With r2SCAN+rVV10, we obtain for the etch step (*Si)2(*SiCl)SiCl → the surface without it + SiCl2(g) (SiCl2 leaving, with its neighbour's Cl; biaxially strained by -2%) on chlorine-passivated Si(100)-2×1 surface with one chlorine atom on each dimer atom (1.14 nm² cell) (remark: for the first to leave a perfect terrace; its k-points omit Γ, so the gap may be too wide) a highest occupied level of the slab (after the step, with any gaseous product gone, relative to vacuum) of -6.00 eV and a lowest unoccupied level of the slab (after the step, with any gaseous product gone, relative to vacuum) of -5.09 eV.